Relaxed structures from a DFT study of the etch step (*Ge)2GeF2 + Cl(g) → (*Ge)GeClF2 + *Ge• (Cl• breaking the Ge-Ge back bond; once the site has reacted with 1 F2) on Ge(100)-(2×1), with one F on each dimer atom

They can include metastable forms and reference structures, such as a clean host or a free molecule. Learned potentials proposed many of the starting structures, and made any amorphous part.

A slab (ClF10Ge56H16), relaxed in r2SCAN+rVV10 with the first 32 atoms held:
83
Lattice="11.3135 0 0 0 11.3135 0 0 0 27.5" pbc="T T F"
H 3.677 0.849 6.007
H 9.331 0.846 6
H 4.808 1.98 6.007
H 10.467 1.982 6
H 0.846 3.674 6
H 6.505 3.677 6.007
H 1.982 4.811 6
H 7.637 4.808 6.007
H 3.674 6.503 6
H 9.334 6.505 6.007
H 4.811 7.639 6
H 10.465 7.637 6.007
H 0.849 9.334 6.007
H 6.503 9.331 6
H 1.98 10.465 6.007
H 7.639 10.467 6
Ge 2.828 0 6.937
Ge 8.485 0 6.937
Ge 0 2.828 6.937
Ge 5.657 2.828 6.937
Ge 2.828 5.657 6.937
Ge 8.485 5.657 6.937
Ge 0 8.485 6.937
Ge 5.657 8.485 6.937
Ge 1.414 1.414 8.352
Ge 7.071 1.414 8.352
Ge 4.243 4.243 8.352
Ge 9.899 4.243 8.352
Ge 1.414 7.071 8.352
Ge 7.071 7.071 8.352
Ge 4.243 9.899 8.352
Ge 9.899 9.899 8.352
Ge 5.665 -0.001 9.776
Ge 11.297 0.011 9.766
Ge 2.83 2.841 9.759
Ge 8.51 2.798 9.755
Ge 0.008 5.642 9.753
Ge 5.628 5.683 9.765
Ge 2.841 8.471 9.763
Ge 8.472 8.49 9.759
Ge 7.112 4.274 11.077
Ge 9.905 7.072 11.117
Ge 1.415 9.9 11.116
Ge 9.895 1.399 11.242
Ge 4.262 1.458 11.162
Ge 1.413 4.234 11.191
Ge 4.238 7.087 11.247
Ge 7.056 9.869 11.211
Ge 2.829 0.008 12.503
Ge 5.757 2.889 12.531
Ge 8.456 5.674 12.516
Ge 11.31 8.48 12.513
Ge 0.023 2.832 12.657
Ge 2.778 5.663 12.658
Ge 5.692 8.447 12.722
Ge 8.464 11.259 12.666
Ge 1.405 1.325 14.021
Ge 7.005 1.395 14.009
Ge 4.237 4.181 13.968
Ge 9.908 4.335 13.957
Ge 9.9 9.803 14.031
Ge 4.183 9.919 14.007
Ge 7.014 6.873 14.087
Ge 1.354 7.116 14.058
Ge 3.318 2.252 15.225
Ge 8.598 2.749 15.236
Ge 5.11 0.483 15.255
Ge 10.785 6.176 15.302
Ge 8.927 7.883 15.266
Ge 2.299 9.009 15.272
Ge 0.482 10.742 15.287
F 4.616 7.333 15.581
F 9.785 1.583 15.782
Ge 4.505 5.617 15.936
F 2.805 5.623 16.317
F 7.941 3.416 16.684
F 5.571 0.103 16.881
F 3.024 2.755 16.859
F 11.15 5.664 16.912
F 8.567 8.391 16.884
F 2.634 8.699 16.941
F 0.194 11.092 16.953
Cl 5.593 5.28 17.697

A slab (ClF10Ge56H16), relaxed in r2SCAN+rVV10 with the first 32 atoms held:
83
Lattice="11.3135 0 0 0 11.3135 0 0 0 27.5" pbc="T T F"
H 3.677 0.849 6.007
H 9.331 0.846 6
H 4.808 1.98 6.007
H 10.467 1.982 6
H 0.846 3.674 6
H 6.505 3.677 6.007
H 1.982 4.811 6
H 7.637 4.808 6.007
H 3.674 6.503 6
H 9.334 6.505 6.007
H 4.811 7.639 6
H 10.465 7.637 6.007
H 0.849 9.334 6.007
H 6.503 9.331 6
H 1.98 10.465 6.007
H 7.639 10.467 6
Ge 2.828 0 6.937
Ge 8.485 0 6.937
Ge 0 2.828 6.937
Ge 5.657 2.828 6.937
Ge 2.828 5.657 6.937
Ge 8.485 5.657 6.937
Ge 0 8.485 6.937
Ge 5.657 8.485 6.937
Ge 1.414 1.414 8.352
Ge 7.071 1.414 8.352
Ge 4.243 4.243 8.352
Ge 9.899 4.243 8.352
Ge 1.414 7.071 8.352
Ge 7.071 7.071 8.352
Ge 4.243 9.899 8.352
Ge 9.899 9.899 8.352
Ge 11.302 0.016 9.766
Ge 2.823 2.841 9.759
Ge 8.515 2.804 9.755
Ge 0.001 5.649 9.776
Ge 5.631 5.686 9.765
Ge 2.843 8.473 9.762
Ge 8.473 8.484 9.759
Ge 5.671 11.306 9.753
Ge 4.241 1.409 11.117
Ge 7.039 4.202 11.077
Ge 1.413 9.899 11.115
Ge 9.913 1.419 11.241
Ge 1.444 4.257 11.211
Ge 4.226 7.075 11.247
Ge 9.856 7.051 11.163
Ge 7.08 9.901 11.191
Ge 2.833 0.003 12.512
Ge 5.639 2.858 12.517
Ge 8.424 5.556 12.531
Ge 11.306 8.485 12.503
Ge 0.054 2.849 12.665
Ge 2.867 5.62 12.723
Ge 5.65 8.535 12.659
Ge 8.482 11.291 12.657
Ge 1.511 1.414 14.03
Ge 6.979 1.405 13.956
Ge 9.919 4.308 14.008
Ge 1.395 7.13 14.006
Ge 7.134 7.077 13.969
Ge 9.99 9.91 14.021
Ge 4.442 4.302 14.09
Ge 4.199 9.96 14.058
Ge 8.562 2.718 15.235
Ge 9.063 7.996 15.226
Ge 5.137 0.53 15.303
Ge 3.43 2.388 15.266
Ge 10.831 6.204 15.255
Ge 2.304 9.014 15.272
Ge 0.572 10.832 15.287
F 3.983 6.704 15.577
F 9.724 1.534 15.794
Ge 5.698 6.813 15.938
F 5.693 8.513 16.317
F 7.887 3.385 16.676
F 5.649 0.165 16.913
F 2.92 2.745 16.884
F 11.21 5.743 16.881
F 8.56 8.289 16.86
F 2.613 8.68 16.941
F 0.22 11.121 16.952
Cl 6.024 5.726 17.701

A slab (ClF10Ge56H16), relaxed in r2SCAN+rVV10 with the first 32 atoms held:
83
Lattice="11.3135 0 0 0 11.3135 0 0 0 27.5" pbc="T T F"
H 3.677 0.849 6.007
H 9.331 0.846 6
H 4.808 1.98 6.007
H 10.467 1.982 6
H 0.846 3.674 6
H 6.505 3.677 6.007
H 1.982 4.811 6
H 7.637 4.808 6.007
H 3.674 6.503 6
H 9.334 6.505 6.007
H 4.811 7.639 6
H 10.465 7.637 6.007
H 0.849 9.334 6.007
H 6.503 9.331 6
H 1.98 10.465 6.007
H 7.639 10.467 6
Ge 2.828 0 6.937
Ge 8.485 0 6.937
Ge 0 2.828 6.937
Ge 5.657 2.828 6.937
Ge 2.828 5.657 6.937
Ge 8.485 5.657 6.937
Ge 0 8.485 6.937
Ge 5.657 8.485 6.937
Ge 1.414 1.414 8.352
Ge 7.071 1.414 8.352
Ge 4.243 4.243 8.352
Ge 9.899 4.243 8.352
Ge 1.414 7.071 8.352
Ge 7.071 7.071 8.352
Ge 4.243 9.899 8.352
Ge 9.899 9.899 8.352
Ge 5.663 0.005 9.772
Ge 11.296 0.011 9.765
Ge 2.827 2.845 9.76
Ge 8.506 2.8 9.757
Ge 0.015 5.64 9.755
Ge 5.628 5.681 9.765
Ge 2.841 8.465 9.761
Ge 8.475 8.488 9.757
Ge 7.099 4.266 11.085
Ge 9.91 7.071 11.116
Ge 1.413 9.894 11.108
Ge 9.897 1.405 11.24
Ge 4.261 1.463 11.159
Ge 1.419 4.238 11.205
Ge 4.236 7.078 11.25
Ge 7.062 9.879 11.198
Ge 2.827 0.006 12.483
Ge 5.731 2.899 12.55
Ge 8.463 5.664 12.507
Ge 11.311 8.481 12.513
Ge 0.019 2.838 12.662
Ge 2.786 5.66 12.691
Ge 5.69 8.459 12.694
Ge 8.467 11.264 12.657
Ge 1.413 1.324 13.999
Ge 7.004 1.395 13.996
Ge 4.234 4.184 14.042
Ge 9.897 4.333 13.973
Ge 7.029 6.902 14.043
Ge 9.901 9.81 14.026
Ge 4.181 9.917 13.981
Ge 1.35 7.122 14.07
Ge 5.124 0.46 15.239
Ge 3.318 2.206 15.25
Ge 8.59 2.733 15.246
Ge 10.764 6.19 15.302
Ge 8.912 7.903 15.263
Ge 2.299 9.032 15.261
Ge 0.481 10.759 15.275
F 4.646 7.375 15.527
F 9.798 1.56 15.735
Ge 4.747 5.669 15.94
F 7.947 3.333 16.725
F 5.587 0.061 16.859
F 2.93 2.48 16.915
F 6.137 5.559 16.935
F 11.149 5.685 16.915
F 8.544 8.422 16.873
F 2.656 8.756 16.932
F 0.196 11.102 16.942
Cl 3.024 5.514 17.175

A slab (ClF10Ge56H16, net moment 1 μB), relaxed in r2SCAN+rVV10 with the first 32 atoms held:
83
Lattice="11.3135 0 0 0 11.3135 0 0 0 27.5" pbc="T T F"
H 3.677 0.848 6.007
H 9.331 0.846 6
H 4.808 1.98 6.007
H 10.467 1.982 6
H 0.846 3.674 6
H 6.505 3.677 6.007
H 1.982 4.811 6
H 7.637 4.808 6.007
H 3.674 6.503 6
H 9.334 6.505 6.007
H 4.811 7.639 6
H 10.465 7.637 6.007
H 0.848 9.334 6.007
H 6.503 9.331 6
H 1.98 10.465 6.007
H 7.639 10.467 6
Ge 2.828 0 6.937
Ge 8.485 0 6.937
Ge 0 2.828 6.937
Ge 5.657 2.828 6.937
Ge 2.828 5.657 6.937
Ge 8.485 5.657 6.937
Ge 0 8.485 6.937
Ge 5.657 8.485 6.937
Ge 1.414 1.414 8.352
Ge 7.071 1.414 8.352
Ge 4.243 4.243 8.352
Ge 9.899 4.243 8.352
Ge 1.414 7.071 8.352
Ge 7.071 7.071 8.352
Ge 4.243 9.899 8.352
Ge 9.899 9.899 8.352
Ge 11.293 0.024 9.765
Ge 2.825 2.839 9.757
Ge 8.512 2.812 9.758
Ge 11.304 5.647 9.756
Ge 5.636 5.681 9.763
Ge 2.85 8.475 9.752
Ge 8.475 8.484 9.761
Ge 5.677 11.29 9.755
Ge 4.262 1.412 11.112
Ge 7.07 4.238 11.095
Ge 1.424 9.905 11.095
Ge 1.394 4.235 11.189
Ge 4.232 7.077 11.237
Ge 9.873 7.051 11.151
Ge 7.08 9.885 11.215
Ge 9.899 1.427 11.25
Ge 2.828 0.017 12.486
Ge 5.685 2.844 12.495
Ge 0.02 8.48 12.47
Ge 8.44 5.612 12.554
Ge 2.779 5.66 12.632
Ge 0.023 2.852 12.687
Ge 5.637 8.516 12.685
Ge 8.473 11.303 12.663
Ge 4.256 4.21 13.901
Ge 1.492 1.392 14.028
Ge 6.998 1.428 14.008
Ge 9.897 4.337 14.047
Ge 1.384 7.135 14.015
Ge 7.168 7.123 14.027
Ge 10.022 9.908 13.958
Ge 4.187 9.978 14.023
Ge 3.376 2.376 15.24
Ge 9.087 8.081 15.229
Ge 5.114 0.548 15.276
Ge 8.639 2.672 15.304
Ge 10.815 6.238 15.286
Ge 2.32 9.018 15.25
Ge 0.559 10.816 15.26
F 9.901 1.428 15.386
F 6.373 4.177 15.688
Ge 6.174 5.923 15.916
F 4.461 6.14 16.1
F 8.643 8.65 16.807
F 5.569 0.098 16.887
F 2.931 2.827 16.853
F 11.225 5.798 16.909
F 2.757 8.6 16.874
F 0.199 11.088 16.929
F 8.413 2.959 16.979
Cl 7.02 6.209 17.821

A slab (ClF10Ge56H16), relaxed in r2SCAN+rVV10 with the first 32 atoms held:
83
Lattice="11.3135 0 0 0 11.3135 0 0 0 27.5" pbc="T T F"
H 3.677 0.849 6.007
H 9.331 0.846 6
H 4.808 1.98 6.007
H 10.467 1.982 6
H 0.846 3.674 6
H 6.505 3.677 6.007
H 1.982 4.811 6
H 7.637 4.808 6.007
H 3.674 6.503 6
H 9.334 6.505 6.007
H 4.811 7.639 6
H 10.465 7.637 6.007
H 0.849 9.334 6.007
H 6.503 9.331 6
H 1.98 10.465 6.007
H 7.639 10.467 6
Ge 2.828 0 6.937
Ge 8.485 0 6.937
Ge 0 2.828 6.937
Ge 5.657 2.828 6.937
Ge 2.828 5.657 6.937
Ge 8.485 5.657 6.937
Ge 0 8.485 6.937
Ge 5.657 8.485 6.937
Ge 1.414 1.414 8.352
Ge 7.071 1.414 8.352
Ge 4.243 4.243 8.352
Ge 9.899 4.243 8.352
Ge 1.414 7.071 8.352
Ge 7.071 7.071 8.352
Ge 4.243 9.899 8.352
Ge 9.899 9.899 8.352
Ge 5.665 -0.001 9.776
Ge 11.297 0.011 9.766
Ge 2.829 2.841 9.759
Ge 8.51 2.799 9.755
Ge 0.008 5.642 9.753
Ge 5.628 5.683 9.765
Ge 2.841 8.471 9.762
Ge 8.472 8.49 9.759
Ge 7.112 4.274 11.077
Ge 9.905 7.073 11.117
Ge 1.415 9.9 11.115
Ge 9.895 1.4 11.241
Ge 4.262 1.458 11.162
Ge 1.413 4.234 11.191
Ge 4.239 7.088 11.247
Ge 7.057 9.869 11.211
Ge 2.829 0.008 12.503
Ge 5.757 2.889 12.531
Ge 8.455 5.675 12.517
Ge 11.311 8.48 12.512
Ge 0.023 2.832 12.657
Ge 2.778 5.663 12.659
Ge 5.693 8.446 12.723
Ge 8.465 11.26 12.665
Ge 1.404 1.324 14.021
Ge 7.006 1.395 14.008
Ge 4.236 4.18 13.969
Ge 9.908 4.335 13.956
Ge 9.9 9.803 14.03
Ge 4.183 9.918 14.006
Ge 7.012 6.871 14.09
Ge 1.354 7.115 14.058
Ge 3.318 2.25 15.225
Ge 8.597 2.751 15.235
Ge 5.11 0.482 15.255
Ge 10.784 6.176 15.303
Ge 8.926 7.884 15.265
Ge 2.299 9.01 15.272
Ge 0.482 10.741 15.287
F 4.611 7.331 15.578
F 9.782 1.587 15.79
Ge 4.504 5.616 15.937
F 2.804 5.62 16.317
F 7.933 3.422 16.679
F 5.57 0.103 16.881
F 3.024 2.753 16.859
F 11.149 5.664 16.913
F 8.568 8.393 16.884
F 2.634 8.7 16.941
F 0.193 11.093 16.952
Cl 5.592 5.288 17.699

A slab (ClF10Ge56H16), relaxed in r2SCAN+rVV10 with the first 32 atoms held:
83
Lattice="11.3135 0 0 0 11.3135 0 0 0 27.5" pbc="T T F"
H 3.677 0.849 6.007
H 9.331 0.846 6
H 4.808 1.98 6.007
H 10.467 1.982 6
H 0.846 3.674 6
H 6.505 3.677 6.007
H 1.982 4.811 6
H 7.637 4.808 6.007
H 3.674 6.503 6
H 9.334 6.505 6.007
H 4.811 7.639 6
H 10.465 7.637 6.007
H 0.849 9.334 6.007
H 6.503 9.331 6
H 1.98 10.465 6.007
H 7.639 10.467 6
Ge 2.828 0 6.937
Ge 8.485 0 6.937
Ge 0 2.828 6.937
Ge 5.657 2.828 6.937
Ge 2.828 5.657 6.937
Ge 8.485 5.657 6.937
Ge 0 8.485 6.937
Ge 5.657 8.485 6.937
Ge 1.414 1.414 8.352
Ge 7.071 1.414 8.352
Ge 4.243 4.243 8.352
Ge 9.899 4.243 8.352
Ge 1.414 7.071 8.352
Ge 7.071 7.071 8.352
Ge 4.243 9.899 8.352
Ge 9.899 9.899 8.352
Ge 5.663 0.005 9.772
Ge 11.296 0.011 9.765
Ge 2.827 2.845 9.76
Ge 8.506 2.799 9.757
Ge 0.015 5.64 9.755
Ge 5.628 5.681 9.765
Ge 2.841 8.465 9.762
Ge 8.475 8.488 9.757
Ge 7.099 4.266 11.084
Ge 9.91 7.07 11.116
Ge 1.413 9.894 11.108
Ge 9.897 1.405 11.24
Ge 4.261 1.463 11.159
Ge 1.419 4.238 11.206
Ge 4.235 7.078 11.25
Ge 7.061 9.878 11.198
Ge 2.827 0.006 12.483
Ge 5.731 2.899 12.549
Ge 8.463 5.664 12.507
Ge 11.311 8.481 12.514
Ge 0.019 2.838 12.662
Ge 2.786 5.66 12.691
Ge 5.689 8.46 12.693
Ge 8.467 11.264 12.657
Ge 1.414 1.325 14
Ge 7.004 1.395 13.996
Ge 4.234 4.185 14.041
Ge 9.897 4.332 13.973
Ge 7.029 6.903 14.042
Ge 9.901 9.81 14.027
Ge 4.18 9.918 13.981
Ge 1.35 7.122 14.07
Ge 5.124 0.46 15.239
Ge 8.59 2.733 15.247
Ge 3.319 2.206 15.25
Ge 10.764 6.19 15.302
Ge 8.912 7.902 15.264
Ge 2.299 9.032 15.262
Ge 0.481 10.759 15.276
F 4.648 7.376 15.527
F 9.798 1.56 15.737
Ge 4.747 5.67 15.939
F 7.946 3.334 16.724
F 5.588 0.06 16.858
F 2.932 2.481 16.915
F 6.136 5.557 16.935
F 11.148 5.684 16.915
F 8.543 8.419 16.874
F 2.657 8.757 16.932
F 0.196 11.101 16.943
Cl 3.022 5.514 17.172
